orthorhombic intermetallic La2Ru3 (space group Cmce) | r²SCAN | mean Bader basin volume (La): 22.0 Å³ | mean Bader basin volume (Ru): 22.0 Å³
trigonal calcium manganese selenide (CaMnSe2) (space group P-3m1) | r2SCAN shifted to the HSE06 gap | refractive index at 589 nm (across c): 2.65 | refractive index at 589 nm (along c): 2.66
monoclinic ZrOSCl6 (space group P2_1/c) | r2SCAN+rVV10 | quadrupole coupling size (O): 7.81 MHz | highest NQR line (O): 2.33 MHz | field gradient Vzz (S): -18.1 ×10²¹ V/m² | field gradient's asymmetry (S): 0.05 | quadrupole coupling size (S): 30.4 MHz | highest NQR line (S): 15.2 MHz
monoclinic cesium palladium technetium oxide (CsPdTc2O8) (space group C2/m) | r²SCAN | electron mass (along a): 1.4 m_e | electron mass (along b): 2.1 m_e | electron mass (normal to the ab plane): 10 m_e
trigonal sodium thallium nickel chloride (NaTlNiCl6) (space group P-31c) | r2SCAN+U+rVV10 | band centre from the valence band top (filled shells, Cl 3p): -1.45 eV
monoclinic nickel iridium silicide (Ni6Ir2Si) (space group C2/m) | r²SCAN | calculated band gap with spin-orbit coupling: 0.00 eV
Sc2CrVO6 (space group R3) | r2SCAN+U | quadrupole coupling size (V): 10.1 MHz | highest NQR line (V): 2.17 MHz
orthorhombic niobium manganese boride (NbMnB) (space group Pmma) | r²SCAN | mean Bader charge (Nb): 1.18 e | mean Bader charge (Mn): 0.04 e | mean Bader charge (B): -1.22 e
orthorhombic scandium protactinium sulfide (ScPaS3) (space group Cmcm) | r2SCAN shifted to the HSE06 gap | refractive index at 589 nm (along a): 1.53 | refractive index at 589 nm (along b): 1.55 | refractive index at 589 nm (along c): 1.75
cubic titanium niobium nitride (Ti3NbN) (space group Pm-3m) | r²SCAN | mean Bader basin volume (Ti): 11.8 Å³ | mean Bader basin volume (Nb): 25.7 Å³ | mean Bader basin volume (N): 11.4 Å³
monoclinic intermetallic W3MoAl (space group C2/m) | r²SCAN | absorption of a small sphere in water (400 to 700 nm): 8.0 μm²/μm³ | absorption of a small sphere in water (700 to 1350 nm): 3.2 μm²/μm³
cubic rubidium cadmium plutonium oxide (Rb4CdPu3O12) (space group Im-3m) | r2SCAN+U | electrons per atom (filled shells, Rb 4p): 5.9 | band centre from the valence band top (filled shells, Rb 4p): -9.19 eV | electrons per atom (filled shells, Cd 4d): 9.9 | band centre from the valence band top (filled shells, Cd 4d): -7.46 eV | electrons per atom (filled shells, Pu 6d): 1.6 | band centre from the valence band top (filled shells, Pu 6d): -3.39 eV
rhombohedral gallium plutonium fluoride (GaPuF6) (space group R-3m) | r²SCAN | energy of formation: -3.5 eV per atom
Pd2PtAl2 (space group Cmc21) | r²SCAN | mean Bader charge (Pd): -1.11 e | mean Bader charge (Pt): -1.75 e | mean Bader charge (Al): 1.99 e
hexagonal terbium nickel arsenide (Tb2Ni12As7) (space group P-6) | r²SCAN | bulk modulus: 160 GPa
trigonal actinium gallium iridium oxide (AcGaIrO6) (space group P312) | r²SCAN | net moment: 0.0 μB per atom
orthorhombic yttrium scandium arsenide (Y3ScAs4) (space group Cmmm) | r²SCAN | absorption of a small sphere in water (400 to 700 nm): 12 μm²/μm³ | absorption of a small sphere in water (700 to 1350 nm): 3.7 μm²/μm³
CsNaSiH6 (space group P312) | HSE06 | calculated least direct gap: 3.11 eV | calculated band gap with spin-orbit coupling: 2.96 eV
Sr2Ni2In3 (space group C2/m) | r²SCAN | shear modulus: 28.3 GPa | Young's modulus: 72.5 GPa | Poisson ratio: 0.28 | density: 6.39 g/cm³ | hydrostatic bulk modulus: 53.9 GPa | universal anisotropy index: 0.64
orthorhombic sodium aluminum arsenide (Na3Al2As3) (space group Cmcm) | r²SCAN | energy of formation: -0.7 eV per atom
Mg2CuAg (space group P4/mmm) | r²SCAN | electrons per atom (filled shells, Cu 3d): 9.9 | band centre from the Fermi level (filled shells, Cu 3d): -3.00 eV | electrons per atom (filled shells, Ag 4d): 9.9 | band centre from the Fermi level (filled shells, Ag 4d): -5.60 eV
Pd2Cu5Ag2 (space group C2/m) | r²SCAN | permittivity at 633 nm (ε1): -9.5 | permittivity at 633 nm (ε2): 13
trigonal Ba2Zn2Ga2Cr7Sn2O22 (space group P-3m1) | r2SCAN+U | bulk modulus: 151 GPa
orthorhombic intermetallic HfRh2 (space group Cmmm) | r²SCAN | states at the Fermi level per eV per atom of its element (Hf 5d): 0.32 | states at the Fermi level per eV per atom of its element (Rh 4d): 0.57